Calculated properties

[r2SCAN] CoSi2 in Fm-3m, #225, brittle cleavage along a (111) sheet of C solutes occupying Si lattice sites, fluorite-type structure, 2.05 C per nm² or 1 per 4 primitive cells of the plane, neutral cell, cut between atomic planes 1.53 Å apart, with Si outermost on both sides (remark: not checked against measurements; r2SCAN probably overstates the clean faces' magnetism): change in the relaxed work of separation per C atom (its segregation energy from the crystal to the new surface, negative if it embrittles) = -0.83 eV, relative change in the relaxed work of separation (from the pure crystal's) = -8.1 %, relaxed work of separation (both faces together) = 3.09 J/m²